formula  case  method  ¹⁴N isotropic hyperfine coupling constant [MHz]  dipolar hyperfine coupling T of ¹⁴N (A∥ = A<sub>iso</sub> + 2T) [MHz]  ¹⁴N quadrupole coupling constant e²qQ/h [MHz]  asymmetry parameter of the electric-field-gradient (EFG) tensor  ∫(ρ↑ − ρ↓) dV over the atom's Voronoi cell [electrons]  PAW-sphere s spin population of the atom [electrons]
AlN  Mg<sub>Al</sub>–Mg<sub>Al</sub>, charge 0, spin 1, about Cs symmetry, nucleus: N with 3 Al at 1.91 Å and 1 Mg at 2.29 Å, 3.2 Å from the atom with the most spin  HSE06  8.42  15.5  5.17  0.02  0.666  0.015